Computed values

parkerite-type Bi2Rh3S2, DFT structure at the r2SCAN level, a axis longest and c shortest by LAK -> product ρλ of resistivity and mean free path (constant mean free path, from the conductivity's mean over directions) 35.2 ×10⁻¹⁶ Ω m²
InNi2Ti2 [P4_2/mnm], structure optimized with r2SCAN by LAK -> product ρλ of resistivity and mean free path (constant mean free path, along a) 28.2 ×10⁻¹⁶ Ω m², product ρλ of resistivity and mean free path (constant mean free path, along c) 8.66 ×10⁻¹⁶ Ω m², product ρλ of resistivity and mean free path (constant mean free path, from the conductivity's mean over directions) 16.1 ×10⁻¹⁶ Ω m²